Computed values

According to DFT-r2SCAN, AlAs2In (Pna2_1, orthorhombic) has a net magnetic moment of 0.00 μB per atom.
At the r²SCAN+rVV10 level, defect chalcopyrite HgGa2Se4 (I-4) shows a net magnetic moment of 0.00 μB per atom.
According to DFT-r2SCAN, GdZrO4 (P1) (remark: the magnetic order is undecided) has a net magnetic moment of 0.00 μB per atom.
According to r²SCAN+U, CuCo3O4 (P21/m) has a net magnetic moment of 0.00 μB per atom.
According to DFT-r2SCAN, foordite Nb2O6Sn has a net magnetic moment of 0.00 μB per atom.
At the r²SCAN+rVV10 level, As3CoCu2Ge (P4/nmm, tetragonal) shows a net magnetic moment of 0.00 μB per atom.
At the r²SCAN+rVV10 level, BiCo2Se5Y (P1, triclinic) shows a net magnetic moment of 0.00 μB per atom.
According to DFT-r2SCAN, FeMoSi (Pnma, orthorhombic) has a net magnetic moment of 0.00 μB per atom.
At the DFT-r2SCAN level, AcMn2P2 (I4/mmm, tetragonal) shows a net magnetic moment of 0.00 μB per atom.
At the r²SCAN+rVV10 level, MoNSn (P4/nmm, tetragonal) shows a net magnetic moment of 0.00 μB per atom.
According to DFT-r2SCAN, B4Mo4Rh (C2/m, monoclinic) has a net magnetic moment of 0.00 μB per atom.
At the DFT-r2SCAN level, BSc4 (R-3m, rhombohedral) (remark: the magnetic order is undecided) shows a net magnetic moment of 0.02 μB per atom.
According to r²SCAN+rVV10, AuIn2Rb (Cmcm, orthorhombic) has a net magnetic moment of 0.00 μB per atom.
At the DFT-r2SCAN level, NNiZr2 (Cmcm, orthorhombic) shows a net magnetic moment of 0.00 μB per atom.
According to DFT-r2SCAN, Nb2S3 (P2_1/m, monoclinic) (remark: the magnetic order is undecided) has a net magnetic moment of 0.03 μB per atom.
According to DFT-r2SCAN, IrO4Sn (Cmmm, orthorhombic) (remark: the magnetic order is undecided) has a net magnetic moment of 0.00 μB per atom.
At the DFT-r2SCAN level, CsNaO8Rb2Ru2 (P-3m1, trigonal) shows a net magnetic moment of 0.00 μB per atom.
At the r²SCAN+rVV10 level, CoGaSb3Sn2 (P-1, triclinic) shows a net magnetic moment of 0.00 μB per atom.
According to DFT-r2SCAN, B4CoV (R3m, rhombohedral) has a net magnetic moment of 0.00 μB per atom.
At the r²SCAN+rVV10 level, stannite-type Cu2SiTe4Zn shows a net magnetic moment of 0.00 μB per atom.
According to DFT-r2SCAN, DyHfYb (P312, trigonal) (remark: 4f moments left out; the magnetic order is undecided) has a net magnetic moment of 0.12 μB per atom.
At the r²SCAN+rVV10 level, AuHfInO5 (P42_12, tetragonal) shows a net magnetic moment of 0.00 μB per atom.
According to DFT-r2SCAN, AgLa3O5 (Pnma, orthorhombic) has a net magnetic moment of 0.00 μB per atom.
According to DFT-r2SCAN, PtTi2O6 (P21/c) has a net magnetic moment of 0.00 μB per atom.